r²SCAN run on IrRu in Pmmn finished: density = 17.57 g/cm³, mean NN distance = 2.668 Å, lattice constant a = 2.694 Å, unit cell dimension b = 3.813 Å, lattice constant c = 5.394 Å, ⟨d⟩ from the Ru site to its 12 NNs = 2.691 Å
r²SCAN run on Ta5ZrCN2 in P3m1 finished: density = 13.74 g/cm³, mean NN distance = 2.191 Å, lattice constant a = 3.121 Å, lattice constant c = 14.85 Å, ⟨d⟩ from the Zr site to its 3 NNs = 2.269 Å
r²SCAN run on AlMo4 in I4/m finished: density = 8.847 g/cm³, mean NN distance = 2.663 Å, lattice constant a = 6.981 Å, lattice constant c = 3.165 Å, ⟨d⟩ from the Mo site to its 14 NNs = 2.896 Å
r²SCAN run on Sn6Se2Te3S in C2 (remark: doubtful: the cells may differ in a second way, such as a distortion that only some of them made, so their differences needn't come from the stated change) finished: density = 5.896 g/cm³, mean NN distance = 2.871 Å
r²SCAN run on ZrHf3O8 in P-43m, no. 215 finished: density = 9.509 g/cm³, mean NN distance = 2.092 Å, lattice constant a = 5.089 Å, ⟨d⟩ from the Zr site to its 4 NNs = 2.030 Å
r²SCAN run on AgCu3 in P-6m2, no. 187 finished: density = 9.461 g/cm³, mean NN distance = 2.552 Å, lattice constant a = 2.660 Å, lattice constant c = 8.548 Å, ⟨d⟩ from the Cu site to its 12 NNs = 2.627 Å
r²SCAN run on InBiSb2O6 in Pc finished: density = 6.072 g/cm³, mean NN distance = 2.011 Å, unit cell dimension b = 5.692 Å, lattice constant c = 12.15 Å, lattice parameter β (conventional cell) = 107.0 degrees, mean interatomic distance between bismuth and its 5 nearest neighbouring atoms = 2.284 Å
r²SCAN run on Ca6GeO8 in Fm-3m finished: density = 3.497 g/cm³, mean NN distance = 2.177 Å, lattice constant a = 9.427 Å, ⟨d⟩ from the Ca site to its 6 NNs = 2.378 Å
GGA-PBEsol run on Cu5Ga in Cmmm finished: density = 9.092 g/cm³, mean NN distance = 2.526 Å, lattice constant a = 3.640 Å, unit cell dimension b = 10.66 Å, lattice constant c = 3.646 Å, average distance from the Cu site to its first coordination shell = 2.643 Å
r²SCAN run on InYF4 in C2/c, no. 15 finished: density = 4.202 g/cm³, mean NN distance = 2.209 Å, lattice constant a = 13.64 Å, unit cell dimension b = 5.536 Å, lattice constant c = 6.121 Å, lattice parameter β (conventional cell) = 107.0 degrees
r²SCAN run on Pb7S2Se3Te2 in R3m, no. 160 finished: density = 6.093 g/cm³, mean NN distance = 2.867 Å, lattice constant a = 4.221 Å, lattice constant c = 106.3 Å, ⟨d⟩ from the Pb site to its 4 NNs = 3.040 Å
HSE run on Zn6HgS6Se in R3m finished: density = 4.836 g/cm³, mean NN distance = 2.362 Å, lattice constant a = 3.907 Å, lattice constant c = 67.34 Å, ⟨d⟩ from the Zn site to its 4 NNs = 2.376 Å
r²SCAN run on PbLu in Cmcm, no. 63 finished: density = 11.58 g/cm³, mean NN distance = 3.068 Å, lattice constant a = 4.368 Å, unit cell dimension b = 11.46 Å, lattice constant c = 4.381 Å, ⟨d⟩ from the Lu site to its 9 NNs = 3.291 Å
HSE run on Cs2RbTlPd2S4 in Cm finished: density = 5.210 g/cm³, mean NN distance = 2.758 Å, lattice constant a = 10.74 Å, unit cell dimension b = 7.725 Å, lattice constant c = 7.338 Å, lattice parameter β (conventional cell) = 110.1 degrees
r²SCAN run on Ti2BTe in R-3m, no. 166 finished: density = 5.961 g/cm³, mean NN distance = 2.427 Å, lattice constant a = 3.449 Å, lattice constant c = 18.99 Å, ⟨d⟩ from the Ti site to its 3 NNs = 2.284 Å
r²SCAN run on body-centered cubic gold finished: density = 18.52 g/cm³, mean NN distance = 2.842 Å, lattice constant a = 3.281 Å, shortest Au nearest-neighbor distance = 2.842 Å [experimental value: Au (native gold, Fm-3m): density = 19 g/cm³]
r²SCAN+rVV10 run on WMo2STe2Se3 in Cm finished: density = 7.528 g/cm³, mean NN distance = 2.530 Å, lattice constant a = 17.40 Å, unit cell dimension b = 3.358 Å, lattice constant c = 7.084 Å, lattice parameter β (conventional cell) = 106.4 degrees
r²SCAN run on LiSrSb in P4/nmm finished: density = 4.286 g/cm³, mean NN distance = 3.043 Å, lattice constant a = 4.762 Å, lattice constant c = 7.392 Å, ⟨d⟩ from the Sr site to its 10 NNs = 3.457 Å
HSE run on TlCsSiCl5Br in Imm2, no. 44 finished: density = 3.800 g/cm³, mean NN distance = 2.544 Å, lattice constant a = 7.162 Å, unit cell dimension b = 7.376 Å, lattice constant c = 10.30 Å, ⟨d⟩ from the Si site to its 6 NNs = 2.251 Å
r²SCAN run on GaIn3P2Sb2 in C2/m, no. 12 finished: density = 6.391 g/cm³, mean NN distance = 2.737 Å, lattice constant a = 13.65 Å, unit cell dimension b = 3.911 Å, lattice constant c = 7.206 Å, lattice parameter β (conventional cell) = 103.5 degrees
r²SCAN run on Ni2LaPO in Cmcm, no. 63 finished: density = 7.334 g/cm³, mean NN distance = 2.247 Å, lattice constant a = 3.644 Å, unit cell dimension b = 11.38 Å, lattice constant c = 6.622 Å, ⟨d⟩ from the O site to its 2 NNs = 2.151 Å
r²SCAN run on Cu2SrP4 in I4/mmm, no. 139 finished: density = 4.362 g/cm³, mean NN distance = 2.393 Å, lattice constant a = 6.688 Å, lattice constant c = 5.763 Å, ⟨d⟩ from the Cu site to its 4 NNs = 2.283 Å
r²SCAN run on CaMoAsO6 in P312 finished: density = 4.582 g/cm³, mean NN distance = 1.918 Å, lattice constant a = 5.079 Å, lattice constant c = 4.979 Å, ⟨d⟩ from the Ca site to its 6 NNs = 2.414 Å
r²SCAN+D3(BJ) run on SnAsSe in Pnna, no. 52 finished: density = 5.163 g/cm³, mean NN distance = 2.513 Å, lattice constant a = 5.437 Å, unit cell dimension b = 10.85 Å, lattice constant c = 11.89 Å, mean interatomic distance between tin and its 4 nearest neighbouring atoms = 2.600 Å
HSE run on potassium hexafluoroplumbate (K2PbF6) in P-3m1, no. 164 finished: density = 4.396 g/cm³, mean NN distance = 2.226 Å, lattice constant a = 6.091 Å, lattice constant c = 4.695 Å, mean interatomic distance between potassium and its 12 nearest neighbouring atoms = 3.003 Å
r²SCAN run on WMo2Ti3Ge2Si in Amm2, no. 38 finished: density = 8.298 g/cm³, mean NN distance = 2.560 Å, lattice constant a = 3.273 Å, unit cell dimension b = 12.12 Å, lattice constant c = 6.992 Å, mean interatomic distance between molybdenum and its 4 nearest neighbouring atoms = 2.531 Å
r²SCAN run on Cu3Ca2Sb in R-3m, no. 166 finished: density = 5.654 g/cm³, mean NN distance = 2.865 Å, lattice constant a = 5.385 Å, lattice constant c = 13.77 Å, ⟨d⟩ from the Cu site to its 12 NNs = 2.967 Å
HSE run on FeRbF6 in R-3m, no. 166 finished: density = 3.252 g/cm³, mean NN distance = 1.905 Å, lattice constant a = 7.703 Å, lattice constant c = 7.613 Å, ⟨d⟩ from the Rb site to its 12 NNs = 3.086 Å
r²SCAN run on lithium gallium telluride (LiGaTe2) in R-3m, no. 166 finished: density = 5.543 g/cm³, mean NN distance = 2.881 Å, lattice constant a = 4.039 Å, lattice constant c = 21.12 Å, ⟨d⟩ from the Li site to its 6 NNs = 3.007 Å
r²SCAN run on HgCd2MgSe4 in Amm2, no. 38 finished: density = 5.604 g/cm³, mean NN distance = 2.622 Å, lattice constant a = 4.322 Å, unit cell dimension b = 8.612 Å, lattice constant c = 12.19 Å, ⟨d⟩ from the Se site to its 4 NNs = 2.642 Å
r²SCAN run on BiIrTi6 in Pm-3, no. 200, biaxially strained by +1.5% in the (001) plane finished: density = 8.295 g/cm³, mean NN distance = 2.529 Å, shortest center-to-vertex distance in the Ti coordination polyhedron = 2.377 Å, longest Ti–X distance (X = first-shell neighbor) = 2.454 Å, out-of-plane strain normal to (001) = -1.147 %
r²SCAN run on Sr2CN2BrI in Cm finished: density = 3.882 g/cm³, mean NN distance = 2.196 Å, lattice constant a = 9.850 Å, unit cell dimension b = 4.373 Å, lattice constant c = 8.432 Å, lattice parameter β (conventional cell) = 96.20 degrees